Simulation summary

compound, symmetry, method, remark, result
rhombohedral strontium gold arsenide Sr2AuAs, "R3m, No. 160", r²SCAN, doubtful: two programs disagree under PBEsol, density 5.588 g/cm3
rhombohedral intermetallic Ca2Rh3Cd, "R-3m, No. 166", r²SCAN, -, density 7.335 g/cm3; mean distance to the closest neighbouring atom 2.856 Å; lattice constant a 5.466 Å; unit-cell parameter c 13.15 Å; average of the 6 shortest interatomic distances from the Cd site 2.701 Å
AgCuCdSnSeS3, P1, r²SCAN, -, density 5.084 g/cm3; mean distance to the closest neighbouring atom 2.401 Å; lattice constant a 5.639 Å; length of lattice vector b 5.653 Å; unit-cell parameter c 7.112 Å; mean interatomic distance between selenium and its 4 nearest neighbouring atoms 2.584 Å
monoclinic palladium gold oxide PdAuO2, "P2/m, No. 10", r²SCAN, -, density 10.11 g/cm3; mean distance to the closest neighbouring atom 2.060 Å; mean interatomic distance between gold and its 4 nearest neighbouring atoms 2.154 Å
monoclinic S2Sb, "C2/m, No. 12", r²SCAN+D3(BJ), -, density 4.108 g/cm3; mean distance to the closest neighbouring atom 2.327 Å; lattice constant a 10.88 Å; length of lattice vector b 3.882 Å; unit-cell parameter c 7.677 Å; angle between the a and c axes of the conventional cell 112.1 °
tetragonal ordered CuIn0.5Ga0.5S2, "I-4, No. 82", r²SCAN, -, density 4.063 g/cm3; mean distance to the closest neighbouring atom 2.207 Å; lattice constant a 5.440 Å; unit-cell parameter c 12.15 Å; average of the 3 shortest interatomic distances from the S site 2.326 Å
monoclinic Hf3PtSe6Te2, "P2/m, No. 10", r²SCAN+D3(BJ), -, density 7.768 g/cm3; mean distance to the closest neighbouring atom 2.648 Å; lattice constant a 6.477 Å; length of lattice vector b 3.800 Å; unit-cell parameter c 12.69 Å; angle between the a and c axes of the conventional cell 92.50 °
Mo2RhNi, Pmmm, r²SCAN, -, density 10.64 g/cm3; mean distance to the closest neighbouring atom 2.620 Å; lattice constant a 2.688 Å; length of lattice vector b 3.867 Å; unit-cell parameter c 5.307 Å; average of the 12 shortest interatomic distances from the Rh site 2.703 Å
tetragonal GeSiSrZn2, "I4mm, No. 107", r²SCAN, -, density 5.407 g/cm3; mean distance to the closest neighbouring atom 2.658 Å; lattice constant a 4.364 Å; unit-cell parameter c 10.29 Å; average of the 4 shortest interatomic distances from the Zn site 2.564 Å
NaAuC2, C2/m, r²SCAN, -, density 5.607 g/cm3; mean distance to the closest neighbouring atom 1.791 Å; mean interatomic distance between gold and its 2 nearest neighbouring atoms 1.981 Å
tetragonal calcium scandium arsenide CaScAs, "P4/nmm, No. 129", r²SCAN, -, density 3.790 g/cm3; mean distance to the closest neighbouring atom 2.960 Å; lattice constant a 4.213 Å; unit-cell parameter c 7.898 Å; average of the 4 shortest interatomic distances from the Ca site 3.073 Å
orthorhombic tungsten vanadium carbide WV3C4, "Pmm2, No. 25", r²SCAN, -, density 8.373 g/cm3; mean distance to the closest neighbouring atom 2.123 Å; lattice constant a 2.709 Å; length of lattice vector b 5.703 Å; unit-cell parameter c 4.939 Å; average of the 6 shortest interatomic distances from the V site 2.124 Å
trigonal intermetallic TiNb2Ir9, "P-3m1, No. 164", r²SCAN, -, density 18.48 g/cm3; mean distance to the closest neighbouring atom 2.743 Å; lattice constant a 5.500 Å; unit-cell parameter c 6.735 Å; mean interatomic distance between titanium and its 12 nearest neighbouring atoms 2.745 Å; mean interatomic distance between niobium and its 12 nearest neighbouring atoms 2.752 Å
Mg4ZnSn, P4/mmm, r²SCAN, -, density 3.246 g/cm3; mean distance to the closest neighbouring atom 2.827 Å; lattice constant a 4.627 Å; unit-cell parameter c 6.721 Å; average of the 8 shortest interatomic distances from the Zn site 2.811 Å
rhombohedral ordered Mg0.2Zn0.8S, "R3m, No. 160", r²SCAN, -, density 3.675 g/cm3; mean distance to the closest neighbouring atom 2.341 Å; lattice constant a 3.846 Å; unit-cell parameter c 47.23 Å; average of the 4 shortest interatomic distances from the S site 2.357 Å
LaCo2Al2B, P4/mmm, r²SCAN, -, density 5.824 g/cm3; mean distance to the closest neighbouring atom 2.288 Å; lattice constant a 4.001 Å; unit-cell parameter c 5.727 Å; average of the 4 shortest interatomic distances from the Al site 2.431 Å